Computed values

An O atom (bonded to 1 In, 1 Ga and 1 Zn; 3.91 Å from the defect) (the higher in coupling of 2 such) at an O vacancy (charge +2; the missing O was bonded to 2 In and 1 Zn; nearest metals In at 2.2 Å, Zn at 2.5 Å, Ga at 2.9 Å, In at 3.4 Å and Zn at 3.5 Å) in amorphous InGaZnO4 quenched at 3 K/ps was studied in LAK on r2SCAN geometries (remark: such values missed their lab check; a learned potential made the glass), where its quadrupole coupling C_Q of ¹⁷O equals 4.58 MHz.
An O atom (bonded to 2 Ga and 1 Zn; 3.38 Å from the defect) at an O vacancy holding two H (charge 0; as two H on metals; the missing O was bonded to 1 In, 1 Ga and 2 Zn; nearest metals Ga at 1.8 Å, Zn at 1.8 Å, Zn at 2.5 Å, In at 2.9 Å and Zn at 3.5 Å) in amorphous In-Ga-Zn oxide (In:Ga:Zn = 1:3:6) was studied in LAK on r2SCAN geometries (remark: such values missed their lab check; a learned potential made the glass; includes a lasting rearrangement of the glass), where its quadrupole coupling C_Q of ¹⁷O equals 4.59 MHz.
An O atom (bonded to 3 In and 1 Ga; 2.82 Å from the defect) at interstitial H (charge -1; as a hydroxyl; nearest metals In at 2.5 Å, In at 2.5 Å, In at 2.8 Å, In at 3.0 Å and In at 3.1 Å) in amorphous In-Ga-O with In:Ga = 3:1 was studied in DFT-r2SCAN (remark: such values missed their lab check; a learned potential made the glass; it may ionize in a larger cell; metals trap two of the electrons, and in HSE06 such forms are almost never as stable as charge +1; includes a lasting rearrangement of the glass), where its quadrupole coupling C_Q of ¹⁷O equals -2.70 MHz and its field-gradient asymmetry η equals 0.69.